Computed values

crystal, system, theory, remark, lowest principal static k-value, second-largest principal static dielectric constant, largest principal static dielectric constant
rutile TiO2/GeO2 (001) superlattice, "single-domain C2/m phase at 0 K, repeating sequence of 5 and 1 cation layers, strain clamped at the stress-free state, undistorted rutile axes with a ≤ b", LDA, the same calculation in r2SCAN+rVV10 missed its lab check; undoped rutile TiO2 comes out much too soft, 110, 130, 156
perovskite-structured SrZrO3, "biaxially strained (001) film, ε = +1%, Pnma structure, apc ≤ bpc, single domain, clamped (constant strain), T = 0 K", LDA, not checked against measurements, 33.1, 33.3, 38.2
rutile-structured TiO2 with 2 aluminum substituted for titanium and 1 missing oxygen atom per 8 formula units, "lowest-energy arrangement considered, +2% biaxial epitaxial strain, (110) film, space group Cm, ideal rutile axes ordered a ≤ b, single-domain state at 0 K with strain held fixed", LDA, "the same calculation in r2SCAN+rVV10 missed its lab check; the cell is polar, so this may be a frozen ferroelectric's response; undoped rutile TiO2 comes out much too soft", 44.5, 47.8, 88.6
8-formula-unit anatase TiO2 cell containing 2 substitutional Y_Ti and 2 interstitial H_i, "lowest-energy configuration in the search, zero-stress geometry, symmetry P1, a ≤ b along the parent anatase axes, single-domain crystal at constant strain, 0 K", r2SCAN+rVV10 with PBEsol's Born charges and ε∞, this method missed its lab check; the anatase cell is partly reconstructed, 24.0, 30.9, 55.8
16-formula-unit anatase TiO2 cell containing 2 Nd_Ti and 1 oxygen vacancy (V_O), "lowest-energy configuration in the search, zero-stress geometry, symmetry P1, a ≤ b along the parent anatase axes, single-domain crystal at constant strain, 0 K", r2SCAN+rVV10 with PBEsol's Born charges and ε∞, "this method missed its lab check; functionals disagree over twofold along one direction; the cell is polar, so this may be a frozen ferroelectric's response", 22.3, 33.4, 49.4
8-formula-unit anatase TiO2 cell containing 1 substitutional Y_Ti and 1 interstitial Li_i, "stress-free monoclinic cell (Cm), most stable ordering examined, axes of the anatase prototype with a ≤ b, constant-strain values for one domain at 0 K", LDA, "the same calculation in r2SCAN+rVV10 missed its lab check; a very soft mode makes the permittivity uncertain along one axis; functionals give different space groups; the cell is polar, so this may be a frozen ferroelectric's response", 20.7, 42.7, 188
perovskite SrTiO3 with 1 V_Ti + 2 V_O per 8 f.u., "most favorable arrangement found, cell and ions relaxed, space group P1, pseudo-cubic axes with a ≤ b ≤ c, monodomain fixed-strain response at 0 K", PBEsol, "the same calculation in r2SCAN+rVV10 missed its lab check; the cell is polar, so this may be a frozen ferroelectric's response; omits the quantum motion that keeps real SrTiO3 non-polar", 75.4, 88.2, 148
"MgO:Be (rock salt, 2 Be_Mg in 16 f.u.)", "one quasi-random cell, (111) film at 0% biaxial strain, space group Cm, pseudocubic axes a ≤ b ≤ c, single domain at 0 K and fixed strain", PBEsol, "the same calculation in r2SCAN+rVV10 missed its lab check; r2SCAN+rVV10 misses the rise in permittivity seen in real (Be,Mg)O films", 9.72, 10.4, 10.9
perovskite-structured NdGaO3, "orthorhombic Pnma, pseudocubic axes a ≤ b ≤ c, single domain at 0 K, cell clamped at its zero-stress geometry", r2SCAN+rVV10 with PBEsol's Born charges and ε∞, -, 19.4, 20.7, 20.7
perovskite SrTiO3 with 1 Ti replaced by Hf in a supercell of 4 formula units, "single-domain (001) film strained to match SrMoO3, space group P1, pseudocubic frame with a ≤ b, at 0 K and constant strain", r2SCAN+rVV10 with PBEsol's Born charges and ε∞, "this method missed its lab check; for one orientation of the dopants; the cell is polar, so this may be a frozen ferroelectric's response; omits the quantum motion that keeps real SrTiO3 non-polar", 52.6, 68.6, 91.9
perovskite SrTiO3 with 4 Ca for Sr in 8 formula units, "one quasi-random cell, (110) film at +2% biaxial strain, space group P1, pseudocubic axes a ≤ b, single domain at 0 K and fixed strain", r2SCAN+rVV10 with PBEsol's Born charges and ε∞, "this method missed its lab check; the perovskite cell's tilts and polarity may come from its cation order; for one orientation of the dopants; the cell is polar, so this may be a frozen ferroelectric's response; omits the quantum motion that keeps real SrTiO3 non-polar", 37.2, 109, 189
perovskite-type SrHfO3 incorporating 1 Y on the Hf sublattice and 1 H in the interstices per 8 formula units, "most favorable arrangement found, cell and ions relaxed, space group P1, pseudo-cubic axes with a ≤ b ≤ c, monodomain fixed-strain response at 0 K", r2SCAN+rVV10 with PBEsol's Born charges and ε∞, this method missed its lab check, 23.8, 27.8, 35.7
rutile TiO2 with 2 Sc for Ti and 1 O vacancy in 8 formula units, "lowest arrangement found, (110) film at +2% biaxial strain, space group Imm2, the ideal rutile cell's axes a ≤ b, single domain at 0 K and fixed strain", r2SCAN+rVV10 with PBEsol's Born charges and ε∞, this method missed its lab check; functionals disagree on whether it's polar; for one orientation of the dopants; undoped rutile TiO2 comes out much too soft, 22.7, 56.2, 288
rutile TiO2 with 1 Hf for Ti in 8 formula units, "(101) film clamped to the lattice of SnO2, space group P1, the ideal rutile cell's axes, single domain at 0 K and fixed strain", r2SCAN+rVV10 with PBEsol's Born charges and ε∞, "this method missed its lab check; for one orientation of the dopants; the cell is polar, so this may be a frozen ferroelectric's response; undoped rutile TiO2 comes out much too soft", 80.9, 116, 185
perovskite BaTiO3 with 2 Ti replaced by Sn in a supercell of 8 formula units, "one quasi-random cell, stress-free, space group Cm, pseudocubic axes a ≤ b ≤ c, single domain at 0 K and fixed strain", LDA, "the same calculation in r2SCAN+rVV10 missed its lab check; the cell is polar, so this may be a frozen ferroelectric's response", 30.5, 58.0, 62.5
anatase TiO2 with 1 Sr for Ti and 2 interstitial H in 8 formula units, "lowest arrangement found, stress-free, space group P2, the ideal anatase cell's axes a ≤ b, single domain at 0 K and fixed strain", LDA, the same calculation in r2SCAN+rVV10 missed its lab check, 22.4, 31.3, 36.5
rutile-structured TiO2 with 2 aluminum substituted for titanium and 1 missing oxygen atom per 8 formula units, "lowest arrangement found, (110) film strained 50% of the way to the lattice of RuO2, space group Cm, the ideal rutile cell's axes a ≤ b, single domain at 0 K and fixed strain", r2SCAN+rVV10 with PBEsol's Born charges and ε∞, this method missed its lab check; undoped rutile TiO2 comes out much too soft, 30.2, 30.5, 92.0
TiO2 with a rutile-type crystal structure, "(101) film at +1% biaxial strain, space group P1, the ideal rutile cell's axes, single domain at 0 K and fixed strain", r2SCAN+rVV10 with PBEsol's Born charges and ε∞, this method missed its lab check; its symmetry isn't settled; undoped rutile TiO2 comes out much too soft, 223, 265, 550
anatase-phase TiO2 in which 1 La and 1 V replace Ti atoms in a cell of 8 formula units, "stress-free monoclinic cell (Cm), most stable ordering examined, axes of the anatase prototype with a ≤ b, constant-strain values for one domain at 0 K", r2SCAN+rVV10 with PBEsol's Born charges and ε∞, "this method missed its lab check; a very soft mode makes the permittivity uncertain along one axis; functionals disagree over twofold along one direction; functionals give different space groups; the cell is polar, so this may be a frozen ferroelectric's response", 21.6, 33.7, 117
rutile TiO2 with 1 Hf for Ti in 8 formula units, "(110) film clamped to the lattice of MoO2, space group Cm, the ideal rutile cell's axes a ≤ b, single domain at 0 K and fixed strain", PBEsol, "the same calculation in r2SCAN+rVV10 missed its lab check; for one orientation of the dopants; the cell is polar, so this may be a frozen ferroelectric's response; undoped rutile TiO2 comes out much too soft", 31.4, 82.7, 90.4
rutile-structured TiO2 with 2 aluminum substituted for titanium and 1 missing oxygen atom per 16 formula units, "min-energy config. found, (101) film, +2% biaxial strain, SG P1, ideal rutile axes, monodomain, 0 K, const. strain", PBEsol, "the same calculation in r2SCAN+rVV10 missed its lab check; the rutile cell can't hold a distortion that may lower it; for one orientation of the dopants; the cell is polar, so this may be a frozen ferroelectric's response; undoped rutile TiO2 comes out much too soft", 65.1, 93.4, 164
anatase TiO2 supercell of 8 formula units with 1 La and 1 Ta substituting for Ti, "lowest-energy configuration in the search, zero-stress geometry, symmetry P1, a ≤ b along the parent anatase axes, single-domain crystal at constant strain, 0 K", r2SCAN+rVV10 with PBEsol's Born charges and ε∞, "this method missed its lab check; the cell is polar, so this may be a frozen ferroelectric's response", 24.8, 44.4, 56.1
rutile-structured TiO2 with 2 lutetium substituted for titanium and 1 missing oxygen atom per 8 formula units, "lowest-energy ordering found, stress-free Imm2 structure, ideal rutile setting with a ≤ b, clamped single-domain response at 0 K", r2SCAN+rVV10 with PBEsol's Born charges and ε∞, this method missed its lab check; undoped rutile TiO2 comes out much too soft, 14.6, 38.4, 47.4
rutile-type TiO2 with 1 B and 1 Ta substituted on the Ti sublattice per 8-formula-unit cell, "stress-free P1 phase, most stable arrangement tested, ideal rutile frame with a ≤ b, single-domain state at fixed strain and 0 K", PBEsol, "the same calculation in r2SCAN+rVV10 missed its lab check; the cell is polar, so this may be a frozen ferroelectric's response; undoped rutile TiO2 comes out much too soft", 63.1, 72.4, 101